Simulation summary

HfPd6Ag [P4/mmm], Mg substituting for Ag, 1 in 4 | HSE06 | mean density of states in a window of roughly ±0.4 eV centred on E_F 0.498 states/eV per atom
Fe2Co2Al7 intermetallic [C2/m], point defect Pt_Fe, 1 in 6 | PBEsol | mean density of states in a window of roughly ±0.4 eV centred on E_F 0.566 states/eV per atom | spin polarization near the Fermi level -11.49 % | total magnetization of the cell 4.36 μB | maximum site-projected spin moment 1.093 μB
Hf2ZrNi4Si4 (hafnium zirconium nickel silicide) [C2/m], point defect Ni_Si[0] (9-fold site), 33-atom cell | HSE12s | mean density of states in a window of roughly ±0.4 eV centred on E_F 0.367 states/eV per atom
ScNb2Al [P4/mmm], Zr substituting for Sc, 1 in 8 | PBEsol | mean density of states in a window of roughly ±0.4 eV centred on E_F 0.872 states/eV per atom
GaB3N2P2 [Cm] | r2SCAN | mean density of states in a window of roughly ±0.4 eV centred on E_F 0.105 states/eV per atom
MgPt9Al2 intermetallic [P4/mmm] | r2SCAN | mean density of states in a window of roughly ±0.4 eV centred on E_F 0.623 states/eV per atom
Cu2 Ga1 Hf2 In1 Pd2 [P-4m2], point defect Hf_Cu[0], 32-atom cell | r2SCAN | mean density of states in a window of roughly ±0.4 eV centred on E_F 0.377 states/eV per atom
Sc2HfN2 [R-3m], neutral N vacancy, 35-atom cell | MGGAC | mean density of states in a window of roughly ±0.4 eV centred on E_F 0.550 states/eV per atom
LaScRhSi2 [I-4m2], neutral Rh-on-Sc antisite, 25-atom cell | HSE06 | mean density of states in a window of roughly ±0.4 eV centred on E_F 0.297 states/eV per atom
BaLa2Mn2O7 [I4/mmm], neutral Mn vacancy, 24-atom cell | r2SCAN | mean density of states in a window of roughly ±0.4 eV centred on E_F 0.243 states/eV per atom | spin polarization near the Fermi level 74.96 % | total magnetization of the cell 9 μB | maximum site-projected spin moment 2.660 μB
TaNi14Ga intermetallic [P4/mmm], point defect V_Ni[0] (site 2 of 5), 32-atom cell | r2SCAN+rVV10 | mean density of states in a window of roughly ±0.4 eV centred on E_F 0.895 states/eV per atom | spin polarization near the Fermi level -63.56 % | total magnetization of the cell 12.97 μB | maximum site-projected spin moment 0.976 μB
Ta2MoAlN2 (tantalum molybdenum aluminum nitride) [P4/nmm], point defect V_Al[0], 48-atom cell | r2SCAN+D3(BJ) | mean density of states in a window of roughly ±0.4 eV centred on E_F 0.264 states/eV per atom
B2 Cr5 P1 [Fmmm] | LDA | mean density of states in a window of roughly ±0.4 eV centred on E_F 1.023 states/eV per atom
NiAs-type aluminium arsenide, point defect Ge_As, 1 in 36 | r2SCAN+SOC | mean density of states in a window of roughly ±0.4 eV centred on E_F 0.209 states/eV per atom
cadmium monoxide [Fm-3m], point defect Se_Cd, 1 in 16 | HSE06 | mean density of states in a window of roughly ±0.4 eV centred on E_F 0.058 states/eV per atom
CaSc2Zn9 intermetallic [C2/m] | HSE06 | mean density of states in a window of roughly ±0.4 eV centred on E_F 0.410 states/eV per atom